Calculated properties

| crystal | case | method | remark | energy relative to 0.75 anatase TiO2 + 0.25 rutile GeO2 [meV per formula unit] |
|---|---|---|---|---|
| (100) TiO<sub>2</sub>/GeO<sub>2</sub> SL (anatase) | alternating 3 and 1 cation planes, zero stress | r2SCAN+rVV10 | not checked against measurements | 96.8 |